Compound, Space group, Functional, Result
K₂NaGdCl₆, "Fm3̄m, cubic", r2SCAN+rVV10 shifted to the HSE06 gap, refractive index at long wavelengths 1.60; electronic permittivity 2.55; refractive index at 589 nm 1.61; Abbe number 50; onset of direct absorption at 1 per μm 6.27 eV; computed onset above band gap 0.08 eV
MnAl₆Si₄O₁₉, "P2₁/m, monoclinic", r2SCAN+U shifted to the HSE06 gap, refractive index at long wavelengths 1.80; electronic permittivity 3.23; refractive index at 589 nm 1.86; birefringence at long wavelengths 0.095; birefringence at 589 nm 0.136; Abbe number 12